Simulation summary

zinc-blende GaAs [F-43m], As on Ga's site next to N on As's site, in its lowest form at each charge | HSE06 | minimum principal component of the elastic dipole tensor for q = 0 (positive = expansive) -14.5 eV | middle principal value of the elastic dipole tensor Pij at q = 0 (positive = expands the crystal) -14.5 eV | highest principal component of the elastic dipole tensor, P_max (charge state 0, positive for expansion of the host) 4.4 eV
cubic indium phosphide [F-43m, #216], tantalum substituting for indium (Ta_In), ground-state structure at each charge state q | DD-r2SCAN | minimum eigenvalue of the elastic dipole tensor P(q = +1), electron chemical potential at the VBM (positive for a defect that expands the host) -2.1 eV | intermediate principal value of the elastic dipole tensor (positive = expansive) for charge state +1, Fermi level at the VBM -0.9 eV | highest principal component of the elastic dipole tensor, P_max (charge state +1, Fermi level at the valence band maximum, positive for expansion of the host) -0.9 eV
fcc gold, gallium-vacancy complex (Ga_Au–V_Au), at the global minimum of its migration energy profile | r²SCAN (remark: a rival form or path lies close; the same calculation in PBEsol missed its lab check) | algebraically smallest eigenvalue of Pij, the elastic dipole tensor (positive if the crystal expands) -9.3 eV | intermediate eigenvalue of the elastic dipole tensor (positive for lattice expansion) -8.8 eV | largest principal value of the elastic dipole tensor (positive for lattice expansion) -8.8 eV
cubic diamond (carbon), complex of a sulfur substitutional and a carbon interstitial (S_C–C_i), ground-state structure at each charge state q | HSE06 | minimum eigenvalue of the elastic dipole tensor P(q = +2), electron chemical potential at the VBM (positive for a defect that expands the host) 27.9 eV | intermediate principal value of the elastic dipole tensor (positive = expansive) for charge state +2, Fermi level at the VBM 46.6 eV | highest principal component of the elastic dipole tensor, P_max (charge state +2, Fermi level at the valence band maximum, positive for expansion of the host) 70.1 eV
monoclinic hafnium oxide [P21/c, #14], complex of tantalum substituting for hafnium and the nitrogen interstitial (Ta_Hf–N_i), ground-state structure at each charge state q | DD-r2SCAN (remark: not checked against measurements) | minimum principal component of the elastic dipole tensor for q = 0 (positive = expansive) -3.4 eV | middle principal value of the elastic dipole tensor Pij at q = 0 (positive = expands the crystal) 4.0 eV | highest principal component of the elastic dipole tensor, P_max (charge state 0, positive for expansion of the host) 10.0 eV
Ag [Fm-3m], In on Ag's site next to a vacancy of Ag, in the lowest form on its migration path | RPBE (remark: a rival form or path lies close; the same calculation in PBEsol missed its lab check) | algebraically smallest eigenvalue of Pij, the elastic dipole tensor (positive if the crystal expands) -0.4 eV | intermediate eigenvalue of the elastic dipole tensor (positive for lattice expansion) -0.4 eV | largest principal value of the elastic dipole tensor (positive for lattice expansion) 0.1 eV
alpha-calcium fluoride, complex of sodium substituting for calcium and sodium substituting for calcium (Na_Ca–Na_Ca), ground-state structure at each charge state q | r²SCAN (remark: the spin is unsure; the supercell may bias an open shell's anisotropy; not checked against measurements) | minimum principal component of the elastic dipole tensor for q = 0 (positive = expansive) -3.0 eV | middle principal value of the elastic dipole tensor Pij at q = 0 (positive = expands the crystal) 3.6 eV | highest principal component of the elastic dipole tensor, P_max (charge state 0, positive for expansion of the host) 5.5 eV
4H-silicon carbide, complex of arsenic substituting for silicon and vanadium substituting for silicon, ground-state structure at each charge state q | r²SCAN (remark: not checked against measurements) | minimum eigenvalue of the elastic dipole tensor P(q = +1), electron chemical potential at the VBM (positive for a defect that expands the host) 3.0 eV | intermediate principal value of the elastic dipole tensor (positive = expansive) for charge state +1, Fermi level at the VBM 10.2 eV | highest principal component of the elastic dipole tensor, P_max (charge state +1, Fermi level at the valence band maximum, positive for expansion of the host) 11.9 eV
theta-tantalum nitride, complex of zirconium substituting for tantalum and a tantalum vacancy (Zr_Ta–V_Ta), at the global minimum of its migration energy profile | RPBE (remark: a rival form or path lies close; not checked against measurements) | algebraically smallest eigenvalue of Pij, the elastic dipole tensor (positive if the crystal expands) -15.6 eV | intermediate eigenvalue of the elastic dipole tensor (positive for lattice expansion) 1.8 eV | largest principal value of the elastic dipole tensor (positive for lattice expansion) 7.1 eV
cubic Y2O3 [Ia-3], Co on Y's site, in its lowest form at each charge | r²SCAN (remark: the supercell may bias an open shell's anisotropy; not checked against measurements) | minimum eigenvalue of the elastic dipole tensor P(q = -1), electron chemical potential at the VBM (positive for a defect that expands the host) -7.1 eV | intermediate principal value of the elastic dipole tensor (positive = expansive) for charge state -1, Fermi level at the VBM -7.1 eV | highest principal component of the elastic dipole tensor, P_max (charge state -1, Fermi level at the valence band maximum, positive for expansion of the host) -3.2 eV
wurtzite aluminum nitride, complex of hafnium substituting for aluminum and scandium substituting for aluminum (Hf_Al–Sc_Al), ground-state structure at each charge state q | HSE06 (remark: not checked against measurements) | minimum principal component of the elastic dipole tensor for q = 0 (positive = expansive) 19.0 eV | middle principal value of the elastic dipole tensor Pij at q = 0 (positive = expands the crystal) 22.4 eV | highest principal component of the elastic dipole tensor, P_max (charge state 0, positive for expansion of the host) 25.2 eV
Cu2O [Pn-3m], N on O's site next to N on O's site, in its lowest form at each charge | HSE06 (remark: the supercell may bias an open shell's anisotropy; not checked against measurements) | minimum eigenvalue of the elastic dipole tensor P(q = -1), electron chemical potential at the VBM (positive for a defect that expands the host) -4.1 eV | intermediate principal value of the elastic dipole tensor (positive = expansive) for charge state -1, Fermi level at the VBM -2.4 eV | highest principal component of the elastic dipole tensor, P_max (charge state -1, Fermi level at the valence band maximum, positive for expansion of the host) -2.4 eV
CuAu-type In0.5Ga0.5As, complex of sulfur substituting for arsenic and a gallium vacancy (S_As–V_Ga), ordered alloy, ground-state structure in each charge state | HSE06 (remark: not checked against measurements) | minimum eigenvalue of the elastic dipole tensor P(q = -1), electron chemical potential at the VBM (positive for a defect that expands the host) -8.9 eV | intermediate principal value of the elastic dipole tensor (positive = expansive) for charge state -1, Fermi level at the VBM -5.7 eV | highest principal component of the elastic dipole tensor, P_max (charge state -1, Fermi level at the valence band maximum, positive for expansion of the host) -1.3 eV
sinoite (disilicon dinitride oxide), chromium interstitial (Cr_i), at the global minimum of its migration energy profile | HSE06 (remark: a rival form or path lies close; the supercell may bias an open shell's anisotropy; not checked against measurements) | minimum eigenvalue of the elastic dipole tensor P(q = +2), electron chemical potential at the VBM (positive for a defect that expands the host) -11.2 eV | intermediate principal value of the elastic dipole tensor (positive = expansive) for charge state +2, Fermi level at the VBM -6.2 eV | highest principal component of the elastic dipole tensor, P_max (charge state +2, Fermi level at the valence band maximum, positive for expansion of the host) -2.2 eV
diamond cubic Si [Fd-3m], B on Si's site next to Bi on Si's site, in its lowest form at each charge | DD-r2SCAN | minimum principal component of the elastic dipole tensor for q = 0 (positive = expansive) -1.6 eV | middle principal value of the elastic dipole tensor Pij at q = 0 (positive = expands the crystal) -1.6 eV | highest principal component of the elastic dipole tensor, P_max (charge state 0, positive for expansion of the host) 0.5 eV
hafnon (hafnium silicate), complex of phosphorus substituting for silicon and a silicon-on-hafnium antisite defect (P_Si–Si_Hf), ground-state structure at each charge state q | DD-r2SCAN (remark: not checked against measurements) | minimum eigenvalue of the elastic dipole tensor P(q = -1), electron chemical potential at the VBM (positive for a defect that expands the host) 5.9 eV | intermediate principal value of the elastic dipole tensor (positive = expansive) for charge state -1, Fermi level at the VBM 12.6 eV | highest principal component of the elastic dipole tensor, P_max (charge state -1, Fermi level at the valence band maximum, positive for expansion of the host) 14.8 eV